Computed values

## zinc-blende AlAs (F-43m), Fe on Al's site, charge -1, 4 unpaired electrons
DFT-r2SCAN results
distance of the iron atom from its nominal lattice position: 0.00 angstrom